Computed values

DFT-r2SCAN run on TlLu₃ [No. 194], (0001) facet (remark: on (0001), with the saddle 0.05 eV below the gas) finished: kinetic barrier to dissociative adsorption of H₂ gas with the r2SCAN meta-GGA = 0 eV
HSEsol run on CuZn15Sn16Sb32 [P-4] finished: theoretical band gap = 0.00 eV
DFT-r2SCAN run on V₂BaO₆ [No. 21] finished: mean atomic volume = 15.8 Å3/atom
PET-MAD run on Ga₃ZnNd [No. 107], (112) facet finished: adsorption energy of intact H₂ from a machine-learned potential, with geometries optimized by the same potential = -0.09 eV